Simulation summary

r2SCAN gives Hf2TiFe3 (space group P4/mmm, #123) an average Bader charge of Hf of 1.29 e, an average Bader charge of Ti of 1.29 e and an average Bader charge of Fe of -1.29 e. r2SCAN gives Y3PdIn3Si2 (space group P-62m, #189) an average Bader charge of Y of 1.59 e, an average Bader charge of Pd of -1.24 e, an average Bader charge of In of -0.15 e and an average Bader charge of Si of -1.54 e. r2SCAN+rVV10 gives Ca8Bi5P (space group I-4) an average Bader charge of Ca of 1.37 e, an average Bader charge of Bi of -1.77 e and an average Bader charge of P of -2.09 e. r2SCAN predicts that Ta3VS6 (space group P6_322, #182) has an average Bader charge of Ta of 1.65 e, an average Bader charge of V of 1.43 e and an average Bader charge of S of -1.06 e. r2SCAN+rVV10 predicts that YMgSb2 (space group P4/nmm, #129) has an average Bader charge of Y of 1.60 e, an average Bader charge of Mg of 1.52 e and an average Bader charge of Sb of -1.56 e. r2SCAN+rVV10 predicts that AlH4 (space group P-31m) has an average Bader charge of Al of 2.40 e and an average Bader charge of H of -0.60 e. r2SCAN+U+rVV10 predicts that MgMnBr6 (space group P-31m) has an average Bader charge of Mg of 1.71 e, an average Bader charge of Mn of 1.43 e and an average Bader charge of Br of -0.52 e. r2SCAN gives Mg2Cu2In (space group P4/mbm) an average Bader charge of Mg of 1.56 e, an average Bader charge of Cu of -1.27 e and an average Bader charge of In of -0.58 e.